First-principles data

Q: What does r²SCAN+U give for Mo2OF4 [Cc]?
A: The ρ is 5.07 g/cm3 and the decomposition energy (negative if stable) is 64 meV/atom.